First-principles data

compound, symmetry, case, functional, remark, result
Al2CoNi2Ti, "Amm2, No. 38", "(010) face, 6.2-Å-thick slab", LDA, doubtful: it includes the strain energy of another functional's geometry, γ_surf 2.2 J m⁻²
NiPtSi2, "P4mm, No. 99", "(110) face, 9.2-Å-thick slab", LDA, -, γ_surf 1.0 J m⁻²
SnSi3, Fmm2, "Ga substituting for Sn, 25% Ga", SCAN, -, calculated maximum gap around the Fermi energy 0.223 eV; calculated ε(lowest unoccupied) − ε(highest occupied) 0.000 eV
Bi4Sb2Te9, -, ultrathin sheet, LDA, -, conduction band minimum below the vacuum level 4.7 eV
Mo3S5Se, "Cm, No. 8", -, GLLB-SC, doubtful, electron effective mass m* 0.94 m0
SnCd2F6, I4/mmm, "(100) surface, 7.9 Å film", optB88-vdW, doubtful: it includes the strain energy of another functional's geometry, γ_surf 0.6 J m⁻²
CuLiO2, "C2/m, No. 12", -, HSEsol, -, calculated E_g (direct) 2.675 eV
zinc silicon nitride (ZnSiN2), "P3m1, No. 156", "(11-20) face, 9.1-Å-thick slab", PBEsol, -, calculated E_g (direct) 1.086 eV
Ca3GeO, "Imma, No. 74", -, PBEsol+D3(BJ), doubtful: it includes the strain energy of another functional's geometry, E_f -1.8 eV atom⁻¹
HfCoNiSi2, I-4m2, -, r²SCAN, -, electronic density of states near the Fermi level (within about 0.2 eV) 0.374 states/eV per atom; spin polarization ratio near the Fermi energy 4.50 %; largest local spin magnetic moment μ_spin 0.916 μ_B
MgO2Zn, "P3m1, No. 156", "(11-20) face, 9.8-Å-thick slab", MACE-MPA-0 (machine-learned potential), -, γ_surf 1.1 J m⁻²
PbSnS2, C2/m, "(100) surface, 14.4 Å film", PBE, -, γ_surf 0.4 J m⁻²
germanium (Ge), -, -, PBEsol, doubtful, electronic density of states near the Fermi level (within about 0.4 eV) 0.040 states/eV per atom
L12 LaPd3, Pm-3m, "(111) surface, 9.6 Å film", PBEsol, -, electronic density of states near the Fermi level (within about 0.2 eV) 0.307 states/eV per atom
tetragonal γ-lithium aluminate, -, "(001) face, 9.4-Å-thick slab", PBEsol+D3, -, conduction band minimum below the vacuum level 2.6 eV
Al2InN3, "P3m1, No. 156", "(11-20) face, 8.1-Å-thick slab", PBE, -, γ_surf 1.5 J m⁻²